Simulation summary

* VW₃ in Cmmm, (010) facet, 6.7 Å film: r2SCAN specific surface energy 3.52 J/m²
* hexagonal GST-124 in R3̄m, (101̄1) facet, 7.5 Å film: r2SCAN (remark: doubtful: it includes the strain energy of another functional's geometry) specific surface energy 0.21 J/m²
* ScCu2AlO4 in C2/m, (010) surface, 6.1 Å film: PBEsol specific surface energy 1.00 J/m²
* beta-elemental tin in I4₁/amd, (110) facet, 4.2 Å film: PBE specific surface energy 0.42 J/m²; vs experiment: Sn (I41/amd): mean surface energy = 0.68 J/m² (at the melting point)
* HfTa2ZrNbC5 in Imm2, (010) surface, 4.5 Å film: r2SCAN (remark: doubtful: it includes the strain energy of another functional's geometry) specific surface energy 1.82 J/m²
* O₄SiSn in Cmmm, (010) facet, 9.7 Å film: r2SCAN specific surface energy 1.53 J/m²
* Hf₃Zr in P6̄m2, (112̄0) facet, 9.6 Å film: PET-OMat-S (machine-learned potential) specific surface energy 1.80 J/m²
* lithium borocarbide in P6₃/mmc, (112̄0) facet, 8.2 Å film: LDA (remark: doubtful: it includes the strain energy of another functional's geometry) specific surface energy 3.12 J/m²
* Al₃AsSb₂ in Imm2, (010) facet, 19.1 Å film: PET-OMat-S (machine-learned potential) specific surface energy 0.54 J/m²
* wurtzite AlN in P63mc, (10-10) surface, 10.8 Å film: rSCAN (remark: doubtful: it includes the strain energy of another functional's geometry) specific surface energy 2.39 J/m²
* FePtSi2 in P21, (001) surface, 4.7 Å film: PBEsol (remark: doubtful) specific surface energy 1.29 J/m²
* Ca2NH in P-3m1, (10-10) surface, 6.0 Å film: LDA (remark: doubtful: it includes the strain energy of another functional's geometry) specific surface energy 0.59 J/m²
* FeNiTe₂ in P3̄m1, (112̄0) facet, 7.8 Å film: r2SCAN (remark: doubtful: it includes the strain energy of another functional's geometry) specific surface energy 0.40 J/m²
* Ga₂Li₃ in R3̄m, (0001) facet, 9.2 Å film: PBE (remark: doubtful: it includes the strain energy of another functional's geometry) specific surface energy 1.70 J/m²
* AgNiSn₂ in P3̄m1, (101̄0) facet, 14.3 Å film: LDA (remark: doubtful: it includes the strain energy of another functional's geometry) specific surface energy 1.08 J/m²
* HfZrO4 in Pc, (010) surface, 15.1 Å film: PBEsol specific surface energy 1.90 J/m²